crystal; theory; remark; hopping barrier along the easiest diffusion direction [eV]
a single Co adatom on Ta(110) with Ir in a quarter of its top layer; RPBE; "not checked against measurements; the added element's arrangement is assumed"; 0.683